Calculated properties

We ran PBEsol on Cd2YLa [Fm-3m, no. 225] and found that its elastic stiffness coefficient c44 is 33.46 GPa, its orientationally averaged unscreened plasma frequency is 2.934 eV, its ρ0λ averaged over transport directions is 14.67 10⁻¹⁶ Ω m², its Poisson's ratio νH in the Hill approximation is 0.340, its polycrystalline longitudinal sound velocity is 3.428 km s⁻¹ and its shear sound speed (polycrystalline) is 1.690 km s⁻¹.
We ran r2SCAN on NiZrSi4 [R-3m, no. 166] (remark: doubtful: the average over energy may be far from the value at the Fermi level itself, and can even change the other way) and found that its electronic density of states near the Fermi level (within about 0.2 eV) is 0.261 states/eV per atom.
When PbVO2 [R-3m, no. 166] is calculated with PBEsol+DMFT, the largest screened d-shell local moment in the paramagnetic phase is 1.948 Bohr magnetons and the max. instantaneous d moment is 2.158 Bohr magnetons.
We ran PET-OMat-S (machine-learned potential) on SrPdGa3 [I4mm] and found that its G_VRH is 23.87 GPa, its Young's modulus (Voigt–Reuss–Hill average) is 63.47 GPa, its elastic stiffness coefficient c11 is 94.99 GPa, its elastic stiffness coefficient c12 is 33.37 GPa, its elastic stiffness coefficient c13 is 51.58 GPa and its elastic stiffness coefficient c33 is 99.37 GPa.
When ZnAuCsSe2 [Cmme, no. 67] is calculated with HSE06, the calculated Eg is 2.73 eV.
We ran PET-OMAD-S (machine-learned potential) on BeCu2GeSe4 [I-42m] and found that its bulk modulus B is 70 GPa.
We ran r2SCAN on Co3HfB [Pm-3m, no. 221] and found that its electronic density of states near the Fermi level (within about 0.2 eV) is 0.335 states/eV per atom.
We ran r2SCAN on ordered Mg0.5Zn0.5KHF2 [I4/mmm, no. 139] and found that its electron effective mass is 0.69 m₀.